{"formula": "sodium plutonium chloride (Na2PuCl6)", "sg": "No. 12", "xc": "LDA+U", "magnetization M [μB/atom]": 0.44}
{"formula": "intermetallic Fe3Ni3Pt8In2", "sg": "No. 42", "xc": "r2SCAN+rVV10", "magnetization M [μB/atom]": 0.90}
{"formula": "intermetallic MnPd4", "sg": "No. 87", "case": "(1 1 0)-oriented surface, 8.6 Å thick film", "xc": "N12", "remark": "not the ground state", "magnetization M [μB/atom]": 0.96}
{"formula": "HfTiBr5I", "sg": "No. 8", "xc": "HSE12s", "magnetization M [μB/atom]": 0.25}